| Compound | System | Method | Remark | Result |
|---|---|---|---|---|
| Mo(110) surface with a 1/2 ML (2×1) oxygen overlayer in threefold sites | C atom (bonded to 3 H and C) of intact adsorbed HexSH, surface coverage 0.89 nm⁻² | r2SCAN+rVV10 | at best metastable, as a reacted form is lower | shortest bond length C-H 1.09 Å; longest bond length C-H 1.10 Å; bond length C-C 1.52 Å; height above the adsorbate-free surface's top heavy atom 2.5 Å |
| clean amorphous InGaZnO4 | C atom (bonded to 3 H and N; one of 2 alike) of intact adsorbed SiMe3(NMe2), surface coverage 0.86 nm⁻² | r2SCAN+rVV10 | one small patch, and a learned potential made the glass | shortest bond length C-H 1.09 Å; longest bond length C-H 1.10 Å; bond length C-N 1.49 Å; height above the adsorbate-free surface's top heavy atom 0.8 Å |